Cl5 Fe3 S2 (space group Imm2) / r²SCAN+U+rVV10 / largest atomic moment: 3.79 μB / magnetisation: 0.00 T / lead of parallel spins over the best other order: -226 meV per magnetic atom
orthorhombic lithium selenoindate / G0W0 with the Wannier-Mott model (from r²SCAN) / energy of the lowest direct exciton by G0W0 and the Bethe-Salpeter equation: 3.06 eV